Computed values

Task: estimate the DFT-PBEsol result for CoSi₂ (space group Fm-3m, cubic) (fluorite, under uniaxial compressive stress in the [110] direction) (remark: past the first instability in r2SCAN).
Answer: true compressive stress (at 6% compressive strain) 7.87 GPa, true compressive stress (at 8% compressive strain) 9.35 GPa, true compressive stress (at 10% compressive strain) 10.3 GPa, true compressive stress (at 12% compressive strain) 11.4 GPa, true compressive stress (at 13% compressive strain) 11.8 GPa and true compressive stress (at 14% compressive strain) 13.0 GPa